DFT results

Formula; Case; Functional; Remark; Result
O2 adsorbed on α-quartz SiO2(10-10) with 7.6 vicinal silanols per nm²; coverage 0.76 per nm², intact; RPBE-D3//r²SCAN+rVV10; the same calculation in r2SCAN+rVV10 missed its lab check; E_slab+ads − E_slab − E_ads,free -0.09 eV
a bilayer of GaSe-type Ga2SeTe (Te-Ga-Ga-Se from the bottom) on GaSe-type Ga2SeTe (Se-Ga-Ga-Te from the bottom) with its upper layer shifted 1/6 of the cell's long diagonal from AbbA AbbA stacking; sites lettered from the bottom, anions in capitals, AbbA BccB is at 1/3; r²SCAN+rVV10; not checked against measurements; "ΔE vs. AbbA BccB stacking 45.43 meV per unit cell; vertical separation between the closest atomic planes of neighboring layers 4.001 Å; Δφ (electrostatic potential in vacuum, above minus below) -4.3 mV"
amorphous In₂O₃ (a-In₂O₃); "In atom (bonded to 6 O; 3.85 Å from the defect) at an O vacancy holding one H (charge +1; as H on metal; the missing O was bonded to 4 In; nearest metals In at 1.9 Å, In at 2.2 Å, In at 2.2 Å, In at 2.7 Å and In at 3.4 Å)"; r²SCAN; "not checked against measurements; a learned potential made the glass; without the cell's charged background, about 0.2 eV higher per unit of positive charge; with the core hole its sign may differ"; "initial-state In 1s core-level shift (CLS) from the mean In binding energy in the defect-free film -0.15 eV; initial-state indium 1s core-electron binding energy minus that of the same atom without the defect -0.28 eV"
gas-phase ligand-exchange reaction Si(OCH₃)₄ + SiH₃N(CH₃)₂ → Si(N(CH₃)₂)(OCH₃)₃ + SiH₃OCH₃; -; PW6B95-D3(BJ)//ωB97X-D3(BJ); not checked against measurements; singlet TS enthalpy at 298 K with respect to the isolated reactants (step 2 of 2) 24.7 kJ mol⁻¹